AuCu2Sn (space group Amm2)
functional: PET-OMat-S (machine-learned potential)
ΔH$_{f}$: 0.0 eV atom⁻¹

Ca$_{4}$N$_{2}$BrI (space group R$\bar{3}$m)
functional: TM
ΔH$_{f}$: -1.4 eV atom⁻¹

Li2BaSrP2 (space group No. 44)
functional: DFT (PBEsol)
ΔH$_{f}$: -1.0 eV atom⁻¹

Ca$_{2}$BN$_{2}$Br (space group R$\bar{3}$m)
functional: r2SCAN meta-GGA
ΔH$_{f}$: -1.7 eV atom⁻¹